DFT results

HfO2 with a four-coordinated vacancy next to strontium under Δμ(O) = −1 eV conditions / HSE06 / depth of the first electron 1.85 eV / relaxation energy of the first electron 1.20 eV